| Crystal | Space group | Functional | Result |
|---|---|---|---|
| MgNaP | P4/nmm | r2SCAN | ab-plane effective electron mass 0.40 mₑ; electron effective mass along c 0.41 mₑ |
| Pu2PaRb2S6 | C2/m | r2SCAN+rVV10 | Pu 5f orbital occupancy per atom 5.3; Pu 5f-band center vs. VBM (occupied states) -1.31 eV; S 3p orbital occupancy per atom 4.6; S 3p-band center vs. VBM (occupied states) -3.49 eV |
| Ga4RhNi3Ca2 | P-4m2 | r2SCAN | Ga 4p orbital occupancy per atom 2.5; EF-referenced center of mass of the occupied Ga 4p partial DOS -2.90 eV |
| FeHfSi | Pnma | r2SCAN | shear modulus G 104 GPa; modulus of elasticity 259 GPa; Poisson's ratio (μ) 0.24; crystal density 9.75 g/cm^3; incompressibility K 166 GPa; universal anisotropy 0.64 |